{"compound": "Na₅HCl₄", "space_group": "I4/mmm", "method": "hybrid DFT (HSE06)", "theoretical maximum gap around the Fermi energy [eV]": 4.778, "theoretical energy gap between occupied and unoccupied states [eV]": 4.778}
{"compound": "TaRuRhGe(100) surface", "space_group": "I4̄m2", "system": "8.0 Å thick film", "method": "HSE12s+SOC", "electronic density of states near the Fermi level (within about 0.2 eV) [states/eV per atom]": 0.529}
{"compound": "ScPtPdNi", "space_group": "Pmmm", "method": "DFT (r2SCAN)", "electronic density of states near the Fermi level (within about 0.4 eV) [states/eV per atom]": 0.602, "spin polarisation of the electronic states near the Fermi level [%]": -52.73, "largest atomic spin magnetic moment [μ_B]": 0.538}
{"compound": "In4Ga2PAs5", "space_group": "C2", "system": "Sn substituting for In (next to 3 As and 1 P), 1 in 12", "method": "DFT (LDA)", "remark": "doubtful: it includes the strain energy of another functional's geometry", "substitution energy [eV]": 0.63}
{"compound": "CoNi₃Cu₃(112̄0) surface", "space_group": "R3m", "system": "6.2 Å thick film", "method": "DFT-PBEsol", "net magnetic moment μ [μB/atom]": 0.54}
{"compound": "Ir₃Cu₄Al₃(100) surface", "space_group": "P2/m", "system": "11.3 Å thick film", "method": "vdW-DF-C09", "workfunction [eV]": 4.49}
{"compound": "Ag₅Al₂", "space_group": "I4/mmm", "method": "r2SCAN+D3(BJ)-ATM", "volume [Å³/atom]": 16.4}
{"compound": "Ca₂CdAsSb(100) surface", "space_group": "Cmc2₁", "system": "4.4 Å thick film", "method": "PET-MAD-S 1.6 (machine-learned potential)", "surface energy [J/m2]": 0.74}
{"compound": "SrRu₂Ge₂(101) surface", "space_group": "I4/mmm", "system": "4.0 Å thick film", "method": "DFT-PBEsol", "workfunction [eV]": 4.58}
{"compound": "TiCl2", "space_group": "Fmm2", "system": "sheet, 2 layers", "method": "MS1", "CBM depth below vacuum [eV]": 3.20}
{"compound": "Ru₂Co₃Ni₂", "space_group": "R3m", "method": "DFT (r2SCAN)", "net magnetic moment μ [μB/atom]": 1.16}
{"compound": "Zn3Sb2O6", "space_group": "P21/c", "method": "DFT-PBEsol", "low-frequency dielectric constant": 10.3}
{"compound": "1T-niobium disulfide", "system": "S-site Si (SiS), 2.78% Si substitution", "method": "optB88-vdW", "remark": "doubtful: the cells may differ in a second way, such as a distortion that only some of them made, so their differences needn't come from the stated change", "electronic density of states near the Fermi level (within about 0.4 eV) [states/eV per atom]": 0.481}
{"compound": "TiPdSi", "space_group": "Pnma", "system": "Si-site As (AsSi), 1 in every 16 substituted", "method": "DFT (r2SCAN)", "substitution energy [eV]": 0.08}
{"compound": "Au3Cu", "space_group": "Pmmn", "system": "Ag substituting for Au (site 2 of 2), 1 in 24", "method": "DFT (r2SCAN)", "substitution energy [eV]": -0.02}
{"compound": "Sc₂Ir₅B₂Si", "space_group": "P4/mbm", "method": "MVS", "electronic density of states near the Fermi level (within about 0.4 eV) [states/eV per atom]": 0.223}
{"compound": "FePt₃", "space_group": "P4/mmm", "system": "Pt-site Zn (ZnPt) (site 2 of 2), 1 in every 24 substituted", "method": "DFT (r2SCAN)", "electronic density of states near the Fermi level (within about 0.4 eV) [states/eV per atom]": 0.664, "spin polarisation of the electronic states near the Fermi level [%]": 0.40, "M_tot per cell [μ_B]": 0.112, "largest atomic spin magnetic moment [μ_B]": 3.626}
{"compound": "ordered SrPtGa₀.₅Al₀.₅", "space_group": "C2/c", "method": "DFT-PBEsol", "electronic density of states near the Fermi level (within about 0.4 eV) [states/eV per atom]": 0.579}
{"compound": "ordered InTe₀.₅Se₀.₅", "space_group": "R3̄m", "system": "neutral Se on the In site (SeIn), 28-atom host supercell", "method": "DFT (r2SCAN)", "average displacement of first-nearest-neighbor atoms away from the defect site [Å]": 0.108, "maximum host-atom displacement [Å]": 0.205}
{"compound": "La₂STe₂(110) surface", "space_group": "Cmc2₁", "system": "8.7 Å thick film", "method": "PBEsol+D3(BJ)", "IP [eV]": 4.93}
{"compound": "TbNi₂P₂(100) surface", "space_group": "I4/mmm", "system": "7.7 Å thick film", "method": "hybrid DFT (HSE06)", "workfunction [eV]": 3.86}
{"compound": "Sr₂Pt₃Al₄Ge", "space_group": "P4̄m2", "system": "Ge-site Pb (PbGe), 1 in every 4 substituted", "method": "DFT (r2SCAN)", "electronic density of states near the Fermi level (within about 0.4 eV) [states/eV per atom]": 0.459}
{"compound": "TaMo₄", "space_group": "I4/mmm", "system": "neutral interstitial O atom (Oᵢ), 25-site supercell, μ_Ta at the Ta-rich limit", "method": "DFT-PBEsol", "remark": "doubtful: the cell isn't fully relaxed", "energy of formation [eV]": -0.65}
{"compound": "TiRhCoIn", "space_group": "I-4m2", "system": "Mn substituting for Co, 1 in 8", "method": "DFT (r2SCAN)", "remark": "doubtful: it includes the strain energy of another functional's geometry", "substitution energy [eV]": 0.72}